Simulation summary

Task: estimate the HISS result for orthorhombic CdZn2Te3(010) surface (Imm2, No. 44) (6.6 Å film).
Answer: conduction band minimum below the vacuum level 3.51 eV

Task: estimate the MS2 result for cubic MgGa5O8 (F-43m, No. 216).
Answer: electronic density of states near the Fermi level (within about 0.4 eV) 0.080 states/eV per atom

Task: estimate the r2SCAN+SOC result for orthorhombic PdAg5(100) surface (Cmmm, No. 65) (8.1 Å film).
Answer: WF 4.37 eV

Q: What does PBEsol give for orthorhombic CaNiGa2(001) surface (Cmcm, No. 63) (6.9 Å film)?
A: The computed electronic band gap is 0.00 eV.

Q: What does PBEsol give for a Se_V center in monoclinic MgV2O6 (C2/m, No. 12) (1 in 6)?
A: The lattice constant a is 9.796 Å, the b lattice parameter is 3.468 Å, the unit cell dimension c is 7.048 Å, the avg. dopant–NN distance (5 neighbors) is 1.880 Å and the per-atom volume change ΔV/V0 is 0.112 %.

Task: estimate the mBEEF result for Ni substituting for Nb (12-fold site) in Nb2B3 (Cmcm) (25% Ni).
Answer: electronic density of states near the Fermi level (within about 0.4 eV) 0.348 states/eV per atom

Task: estimate the WC result for hexagonal WNi2 (P6/mmm, No. 191).
Answer: electronic density of states near the Fermi level (within about 0.2 eV) 0.762 states/eV per atom and average vF 4.368 10⁵ m/s

Task: estimate the PBEsol result for a Sr_i⁰ center in tetragonal SrPt2Zn4 (P42/mnm, No. 136) (28-atom cell).
Answer: electronic density of states near the Fermi level (within about 0.4 eV) 0.296 states/eV per atom

Task: estimate the r2SCAN result for a two-dimensional crystal of AcFBrI (remark: doubtful).
Answer: ionization potential 7.00 eV

Task: estimate the r2SCAN+rVV10 result for tetragonal La3Cu2BiO8 (P4mm, No. 99) (remark: doubtful: the average over energy may be far from the value at the Fermi level itself, and can even change the other way).
Answer: electronic density of states near the Fermi level (within about 0.4 eV) 0.171 states/eV per atom

Task: estimate the HISS result for tetragonal Fe4Pd4Ni(001) surface (I4/mmm, No. 139) (5.4 Å film) (remark: doubtful: it includes the strain energy of another functional's geometry).
Answer: surface formation energy 1.42 J m-2

Task: estimate the r2SCAN result for a V_Al⁰ center (site 2 of 3) in monoclinic GaAl3N4 (Cc, No. 9) (32-atom cell).
Answer: maximum local spin moment 0.623 Bohr magnetons

Task: estimate the r2SCAN+SOC result for a Pb_Ti center (site 1 of 2) in rhombohedral Ti6NbMoC4 (R3m, No. 160) (1 in 12).
Answer: electronic density of states near the Fermi level (within about 0.4 eV) 0.643 states/eV per atom

Task: estimate the HSE03 result for monoclinic BaMg3Ga2 (C2/m, No. 12).
Answer: computed electronic band gap 0.00 eV

Task: estimate the rev-vdW-DF2 result for monoclinic In2Al2SSe3 (Pm, No. 6).
Answer: average volume per atom 26.4 Å^3/atom

Task: estimate the HSE06 result for an I_S center (site 1 of 2) in a sheet of Pt3TeS4Se (1 in 16) (remark: doubtful).
Answer: WF 4.20 eV

Q: What does PBE0 give for tetragonal Ba2CuWO6 (I4/mmm, No. 139) (remark: doubtful)?
A: The computed largest energy gap near the Fermi level is 3.768 eV.

Q: What does rMGGAC give for Pt5PdSe12 (C2/m)?
A: The electronic density of states near the Fermi level (within about 0.4 eV) is 0.136 states/eV per atom.

Q: What does r2SCAN give for orthorhombic Ca3CrN3(001) surface (Cmcm, No. 63) (10.0 Å film)?
A: The mean nearest-neighbour distance is 2.037 Å, the extent of the slab's atomic coordinates along the surface normal is 7.529 Å and the shortest interatomic distance is 1.735 Å.

Task: estimate the r2SCAN+rVV10 result for the (100) surface of InGa3N4 (I-42m) (4.6 Å film).
Answer: conduction band minimum below the vacuum level 4.09 eV

Q: What does HSE06 give for orthorhombic Sc2ZrNi4Si4 (Immm, No. 71)?
A: The electronic density of states near the Fermi level (within about 0.4 eV) is 0.349 states/eV per atom.

Task: estimate the r2SCAN result for ilmenite-type NiTiO3.
Answer: lattice constant a 5.030 Å and unit cell dimension c 13.73 Å
Experiment gives it a = 5.044, c = 13.819 Å (ilmenite).

Task: estimate the HSEsol result for tetragonal AgSO4(100) surface (I-4, No. 82) (11.7 Å film) (remark: doubtful: it includes the strain energy of another functional's geometry).
Answer: surface formation energy 0.16 J m-2

Task: estimate the rev-vdW-DF2 result for a Bi_Sn center (site 2 of 4) in monoclinic Sn2S3Te (Pm, No. 6) (1 in 8).
Answer: electronic density of states near the Fermi level (within about 0.4 eV) 0.235 states/eV per atom